Calculations on the reaction Hf(MeCp)2Me(OMe) → C14H19HfO* + H* (by C-H scission; Hf(MeCp)2Me(OMe) = methoxo(methyl)bis(methylcyclopentadienyl)hafnium) at a full inhibitor layer of bis(dimethylamino)dimethylsilane (bound by SiMe2(NMe2)2 → SiC6H17N2* + ½ H2; 1.9 per nm²) on clean Ru(0001) surface (cell footprint 1.57 nm²) with rev-vdW-DF2//r2SCAN+rVV10 (remark: not checked against measurements; the inhibitors move aside, over an unknown barrier) yield an apparent activation energy relative to the separated reactants of 1.11 eV, a barrier height measured from the adsorbed state of 1.81 eV, an increase in TS energy caused by the inhibitor, relative to the uninhibited surface, each at its best site of 2.84 eV and an adsorbed-product state energy with respect to the isolated reactants of 0.44 eV.

Calculations on CO_ads → C_ads + O_ads on Rh(111) (C precoverage = 4.0 nm⁻²) (1.01 nm² of surface per periodic cell) with optB88-vdW//rev-vdW-DF2 (remark: the same calculation in rev-vdW-DF2 missed its lab check on clean surfaces' barriers; the layer rearranges into a higher form than its reference, and a lower one may exist) yield an activation energy from the adsorbed reactant of 3.38 eV, a reverse activation barrier from the separately adsorbed products of 1.62 eV, an Ea,app (from the gas-phase reactant) of 1.56 eV and a ΔΔE_TS (covered − clean, each vs. gas phase) of 0.72 eV.

Calculations on layer of F adatoms on the (0001) surface of Ti5Si3 with mixed Si-Ti termination (1.44 nm² of surface per periodic cell) with optB88-vdW//rev-vdW-DF2 (remark: not checked against measurements; the surface itself rearranges; lies above a mixture of thinner and denser layers in rev-vdW-DF2; its magnetic state may differ from rev-vdW-DF2's; the program warned about an electronic state) yield an E_form per adsorbate (mean, 12.5 nm⁻², F2(g) reference) of -4.08 eV.

Calculations on the complex formed by substitutional B and a Si vacancy in diamond cubic elemental silicon (charge 0, spin 1/2, about Cs symmetry, nucleus: Si with 3 Si at 2.34 Å, with the most spin) with PBEsol on HSE06 geometries (remark: the isotropic part lacks core polarization) yield an isotropic HFCC of ²⁹Si of -204 MHz and a silicon-29 dipolar hyperfine coupling constant (A∥ − A_iso)/2 of -40.0 MHz.